Simulation summary

[HSE06+D3] TlHS (P2_1, monoclinic): formation energy = -0.26 eV per atom
[anisotropic Eliashberg theory in PBEsol] Pb6TlS7 (R-3, rhombohedral): superconducting temperature by anisotropic Eliashberg theory = 3.3 K
[HSE06] demicheleite-(Cl) (BiSCl): theoretical least direct gap = 2.64 eV; vs experiment: band gap 1.89 eV (SbSI type)
[HSE06] BaH2S2 (Cmc2_1, orthorhombic): theoretical band gap = 4.41 eV